Calculated properties

When Sc$_2$Ge$_3$ (Immm) is calculated with r²SCAN, the volume is 19 Å³ per atom.
When Ca$_2$VCl$_6$ (C2/m) (scheme: MBD-FI, parts: layers) is calculated with HSE06 without dispersion (on r²SCAN+U+rVV10's structures), the exfoliation energy in HSE06 without a dispersion term is -1.6 meV/Å².
When Nb$_3$B$_2$ (P4/mbm) is calculated with r²SCAN+rVV10, the volume is 13 Å³ per atom.
Experiment gives CdSiAs2 (I-42d) an electronic permittivity of 11.6 (in the basal plane). We ran r²SCAN on chalcopyrite CdSiAs$_2$ (I-42d) and found that its electronic permittivity is 11.39, its lowest optical vibration at Γ is 51 cm⁻¹, its highest vibration at Γ, with the longitudinal shift is 399 cm⁻¹ and its largest principal static permittivity is 14.1.
When Ruddlesden-Popper Ba$_2$SnO$_4$ (I4/mmm) is calculated with r²SCAN0, the calculated band gap is 5.8 eV.
When ScCrMn (Amm2) is calculated with r²SCAN, the formation energy is 0.0 eV per atom.
We ran r²SCAN+rVV10 on BaAg2GeTe4 (I222) and found that its density is 6.08 g/cm³, its energy above competing phases is 18 meV/atom, its cohesive energy is 3.42 eV/atom and its states at Fermi level is 0.05 per eV per atom.
We ran r²SCAN on HgInAsSe (R3m) and found that its formation energy is -0.3 eV per atom.
We ran r²SCAN on LuMgAg (P-62m) and found that its shear modulus is 20 GPa and its Young's modulus is 54 GPa.
We ran r²SCAN+rVV10 on a (311)-oriented Li$_2$HgBi surface (Fm-3m) and found that its work function is 3.9 eV.
When Mg$_3$WO$_6$ (R-3) (temperature: 300) is calculated with Boltzmann equation in the hybrid HSE06, the mean lattice thermal conductivity at 300 K by the Boltzmann equation in HSE06 is 3.04 W/(m K), the lattice thermal conductivity in its worst direction at 300 K by the Boltzmann equation in HSE06 is 2.81 W/(m K), the ratio of the best direction's lattice thermal conductivity to the worst's at 300 K by the Boltzmann equation in HSE06 is 1.12, the mean width of the phonons, as a share of their frequency, at 300 K by the Boltzmann equation in HSE06 is 4.70 % and the share of the lattice thermal conductivity that is tunnelling between modes at 300 K by the Boltzmann equation in HSE06 is 27.04 %.
When LaRh$_3$B$_2$ (P6/mmm) is calculated with phonons alone in r²SCAN, at 300 K, the mean free path of electrons at 300 K in r2SCAN, with any correction for spin-orbit coupling is 4.6 nm and the phonon-limited resistivity at 300 K is 31.85 μΩ cm.
We ran HSE06+D3 on Cu$_2$ZnGeSe$_2$S$_2$ (Pmn2$_1$) and found that its formation energy is -0.5 eV per atom.
When Cs$_3$Nd(PO$_4$)$_2$ (P2$_1$/m) is calculated with r²SCAN, the formation energy is -2.8 eV per atom.
We ran r²SCAN on a (11-20)-oriented MoCo$_3$ surface (P-6m2) and found that its surface energy is 2.1 J/m².
We ran r²SCAN on Y$_2$FeAl$_3$ (R-3m) and found that its net magnetic moment is 0.4 μB per atom.